First-principles data

Calculations on electron transport in Bi3AsTe3 [No. 11] with r2SCAN + spin-orbit coupling (remark: The undoped crystal's own electrons and holes change the coefficient by 10 μV/K or more up to 10²⁰ per cm³ at 300 K, up to 10²⁰ at 600 K and up to 10²⁰ at 900 K, and the second set's often at heavier doping and lower temperature too. Those values hang on the overlap, and on giving electrons and holes the same relaxation time. r2SCAN can close a real gap. HSE06 gives these bands no gap) yield a S at carrier concentration 1e+18 cm⁻³ and T = 900 K of -106 μV K⁻¹, a S at carrier concentration 1e+19 cm⁻³ and T = 900 K of -107 μV K⁻¹, a S at carrier concentration 1e+20 cm⁻³ and T = 900 K of -116 μV K⁻¹ and a S at carrier concentration 1e+21 cm⁻³ and T = 900 K of -97 μV K⁻¹.